First-principles data

At the r2SCAN level, orthorhombic Ba₂IrZn in #38 shows a ρλ along the worst axis of 53.5 ×10⁻¹⁶ Ω m². At the r2SCAN level, monoclinic NbNi₂Pt₂ in #15 shows a ρλ along the worst axis of 19.3 ×10⁻¹⁶ Ω m². At the r2SCAN level, ThTiSi3 in P63/mmc shows a ρλ along the worst axis of 25.5 ×10⁻¹⁶ Ω m². According to r2SCAN, monoclinic TiCo₆Zn₅ in #10 has a ρλ along the worst axis of 41.7 ×10⁻¹⁶ Ω m². According to r2SCAN, tetragonal CaCo₂Zn₉ in #141 has a ρλ along the worst axis of 29.3 ×10⁻¹⁶ Ω m². According to r2SCAN+rVV10, monoclinic BaLa₅Te₆ in #12 has a ρλ along the worst axis of 22.8 ×10⁻¹⁶ Ω m². According to r2SCAN+rVV10, monoclinic La₂IBr₂ in #12 has a ρλ along the worst axis of 143 ×10⁻¹⁶ Ω m² and a spin polarization of the current of -2 %. At the r2SCAN level, rhombohedral SRO in #167 shows a ρλ along the worst axis of 25.1 ×10⁻¹⁶ Ω m² and a spin polarization of the current of -100 %. According to r2SCAN, hexagonal gadolinium disilicide has a ρλ along the worst axis of 29.1 ×10⁻¹⁶ Ω m². According to r2SCAN, Y4GeSiC in Cmcm has a ρλ along the worst axis of 143 ×10⁻¹⁶ Ω m². At the r2SCAN+U level, triclinic titanium monoxide in #1 shows a ρλ along the worst axis of 581 ×10⁻¹⁶ Ω m² and a spin polarization of the current of 99 %. At the r2SCAN level, monoclinic La₂CoGa in #11 shows a ρλ along the worst axis of 41.9 ×10⁻¹⁶ Ω m².